Calculated properties

Within transition-state theory on optB88-vdW//r2SCAN+rVV10 (no better than guessing on published processes), the initial uptake of bis(cyclopentadienyl)cobalt after the inhibitor (dimethylamino)trimethylsilane (100 Pa; a layer with a one-molecule gap in each cell wherever it stays) on clean Cu(111) compared with amorphous SiO2 with an OH density of 4.1 nm⁻² (precursor supplied at 10 Pa) (remark: r2SCAN+rVV10 missed its lab check on sticking probabilities; first steps on ideal surfaces, not a film's selectivity; one patch of a glass that a learned potential made; the slab has a lower form; this approach missed its lab check on selectivity; uptake on Cu(111) may be too high; uptake on SiO2 may be too high) is found to have a log10 of the uptake rate on Cu(111) over that on SiO2 (150 °C) of 7.8 and a log10 of the uptake rate on Cu(111) over that on SiO2 (250 °C) of 6.3.